With RPA@r2SCAN, we obtain for the Ta-W-Ru compound Ta3W2Ru (space group #123) an E_f of -0.2 eV per atom.

With r2SCAN+SOC, we obtain for Sr3In4 (space group Immm) an E_f of -0.6 eV per atom.

With PBEsol, we obtain for the Mn-Pd-Ni compound MnPdNi10 (space group #12) an E_f of 0.0 eV per atom.

With SCAN+rVV10, we obtain for Ca3Al4Zn2 (space group P-62m) an E_f of -0.3 eV per atom.

With HSE06, we obtain for the Ba-Ca compound Ba3Ca (space group #225) an E_f of 0.0 eV per atom.

Calculations on Ta3InC (space group Cmcm) with r2SCAN+SOC (remark: doubtful: it includes the strain energy of another functional's geometry) yield an E_f of -0.3 eV per atom.

With PBEsol, we obtain for CrTiSiC3 (space group #156) an E_f of 0.1 eV per atom.

Calculations on CaAuInGa (space group C2/m) with HSE06 yield an E_f of -0.6 eV per atom.

With HSE06, we obtain for Y2TeSe (space group P4mm) an E_f of -1.7 eV per atom.

With rev-vdW-DF2, we obtain for Ca3Mg3Ge2O2 (space group #42) (remark: doubtful: it includes the strain energy of another functional's geometry) an E_f of -1.4 eV per atom.

With PBEsol, we obtain for BaSO4 (space group I41/amd) an E_f of -2.3 eV per atom. Experimentally, BaSO4 (Pnma) has a formation enthalpy of -1473.2 kJ/mol (298 K).

With WC, we obtain for Zr2TiAu (space group P42/mmc) (remark: doubtful: it includes the strain energy of another functional's geometry) an E_f of -0.3 eV per atom.